Compound; Symmetry; Case; Theory; Remark; Surface energy [J/m²]; measured
wurtzite MgSe; -; (11-20) face, thickness t = 10.5 Å; optB88-vdW; doubtful: it includes the strain energy of another functional's geometry; 0.61; -
trigonal Ga3P2As; P3m1; (11-20) face, thickness t = 5.8 Å; LDA; doubtful: it includes the strain energy of another functional's geometry; 0.95; -
orthorhombic Pb3Se2Te; Immm; (100) face, thickness t = 4.5 Å; PBE; doubtful: the k-mesh, or the interpolation on it, may be too coarse; 0.16; -
CoCuAl2; Pmn21; (100) surface, 8.3 Å film; LDA; doubtful: it includes the strain energy of another functional's geometry; 1.89; -
hexagonal CuTi; P-6m2; (11-20) face, thickness t = 6.6 Å; MACE-MPA-0 (machine-learned potential); -; 1.50; -
cubic In; I-43d; (001) face, thickness t = 9.0 Å; r2SCAN+rVV10; doubtful: it includes the strain energy of another functional's geometry; 0.62; In (I4/mmm): mean surface energy = 0.674 J/m² (high temperature, near melting point)
orthorhombic Cd5S4Se; Imm2; (100) face, thickness t = 8.3 Å; PBEsol; -; 0.40; -
orthorhombic Ag2SO4; Fddd; (001) surface, 9.2 Å film; PBE; -; 0.30; -
tetragonal CrWN2; I4mm; (110) face, thickness t = 7.8 Å; PBE; doubtful; 1.42; -
α-InCuSe2; -; (110) face, thickness t = 8.2 Å; PBE; doubtful: it includes the strain energy of another functional's geometry; 0.31; -
rhombohedral AgCo; R-3m; (11-20) face, thickness t = 5.4 Å; WC; doubtful: it includes the strain energy of another functional's geometry; 1.64; -
In2O3; Pbcn; (010) surface, 5.6 Å film; PBE; -; 1.16; -